First-principles data

Ag1 Se3 Sn2 in Immm, -1% isotropic strain within the (001) plane by PBEsol => average DOS within approximately ±0.2 eV of the Fermi level 0.335 states/eV per atom, strain energy 1.522 meV per atom, direction-averaged in-plane stress σip (positive for tension) -1.003 GPa